DFT results

SevenNet-0 (machine-learned potential) gives the neutral sodium vacancy in NaFeAs [P4/nmm] (supercell size: 24 atoms, reference: pure elements) a defect formation energy of 0.76 eV.

r2SCAN predicts that neutral antisite magnesium on the lead sublattice in Mg$_2$Pb [P$\bar{3}$m1] (supercell of 27 atoms, under magnesium-rich conditions) (remark: doubtful) has a defect formation energy of 0.09 eV.

PET-OMat-S+D3(BJ) (machine-learned potential) gives a neutral Br vacancy in BeBr2 [Ibam] (30-atom cell, Br-rich) a defect formation energy of 4.11 eV.

PBE predicts that neutral antisite silver on the tin sublattice (site 2 of 2) in Au$_3$Ag$_3$Sn$_2$ [P$\bar{6}$m2] (supercell size: 24 atoms, reference: pure elements) (remark: doubtful: it includes the strain energy of another functional's geometry) has a defect formation energy of -0.48 eV.